{"formula": "Sc3NiRh2Sn3", "sg": "P-62m, #189", "xc": "r²SCAN", "resistivity times mean free path along worst axis [×10⁻¹⁶ Ω m²]": 45.5}
{"formula": "ErNiSi2", "sg": "Cmcm, #63", "xc": "r²SCAN", "bulk modulus [GPa]": 136}
{"formula": "Ca2In3Ga", "sg": "Pmm2", "xc": "r²SCAN", "resistivity times mean free path along worst axis [×10⁻¹⁶ Ω m²]": 18.9}
{"formula": "C3H10CaCl2N2O4", "sg": "P-1", "xc": "r²SCAN+SOC", "valence spin splitting [meV]": 0.00, "valence spin splitting coefficient α [eV Å]": 0.00, "conduction spin splitting [meV]": 0.00, "conduction spin splitting coefficient α [eV Å]": 0.00}
{"formula": "LiCeCuS3", "sg": "P21/m, #11", "xc": "r²SCAN", "nearest neighbours (Cu–S) [Å]": 2.27, "nearest neighbours (Li–S) [Å]": 2.50, "nearest neighbours (Ce–S) [Å]": 2.70}
{"formula": "Pb4Cu(SO4)2(OH)6", "sg": "P-1, #2", "xc": "r²SCAN+U", "theoretical band gap [eV]": 2.76}
{"formula": "D023 TiAl3", "xc": "r²SCAN", "reflectance (450 nm) [%]": 51, "reflectance (550 nm) [%]": 58, "reflectance (633 nm) [%]": 58, "reflectance (650 nm) [%]": 58}
{"formula": "Ca2Au7Zn2", "sg": "C2/m, #12", "xc": "r²SCAN", "field gradient Vzz (Ca) [×10²¹ V/m²]": 3.62, "field gradient's asymmetry (Ca)": 0.16, "quadrupole coupling size (Ca) [MHz]": 3.57, "highest NQR line (Ca) [MHz]": 0.764, "field gradient Vzz (Zn) [×10²¹ V/m²]": 7.76, "field gradient's asymmetry (Zn)": 0.08}
{"formula": "Y8Ge3AsTe4", "sg": "R-3m, #166", "xc": "r²SCAN+rVV10", "band centre from the Fermi level (filled shells, As 4s) [eV]": -11.08, "electrons per atom (filled shells, As 4p)": 4.0, "band centre from the Fermi level (filled shells, As 4p) [eV]": -2.99, "electrons per atom (filled shells, Te 5s)": 1.6, "band centre from the Fermi level (filled shells, Te 5s) [eV]": -12.16, "electrons per atom (filled shells, Te 5p)": 4.6}
{"formula": "Rb2NpS4", "sg": "I4/mmm, #139", "xc": "HSE", "theoretical band gap [eV]": 1.00}
{"formula": "Ca2LuNbO6", "sg": "P21/c", "xc": "r²SCAN", "distance to the next valence band [eV]": 0.00}
{"formula": "NaCuZrSe2S", "sg": "Cmcm", "xc": "r²SCAN", "distance to the next valence band [eV]": 0.23}
{"formula": "Hf3IrZn2", "sg": "P-3m1, #164", "xc": "r²SCAN", "mean Bader charge (Hf) [e]": 1.40, "mean Bader charge (Ir) [e]": -2.49, "mean Bader charge (Zn) [e]": -0.85}
{"formula": "Sr2Pd3CuSi4", "sg": "P-4m2", "xc": "r²SCAN", "absorption of a small sphere in water (400 to 700 nm) [μm²/μm³]": 37, "absorption of a small sphere in water (700 to 1350 nm) [μm²/μm³]": 4.7}
{"formula": "MnGa2O4", "sg": "Fd-3m, #227", "xc": "HSE", "sizes of the largest moments within atomic spheres (Mn) [μB]": 4.06, "measured": "ordered moment = 3.6 μB (spinel, for Mn, Mn2+ on tetrahedral A sites, neutron diffraction)"}
{"formula": "NaLiPbO3", "sg": "C2/m, #12", "xc": "r²SCAN", "hole mass (along b) [m_e]": 2.2, "hole mass (at 3° from the normal to the bc plane) [m_e]": 5.0, "hole mass (at 3° from c) [m_e]": 7.9}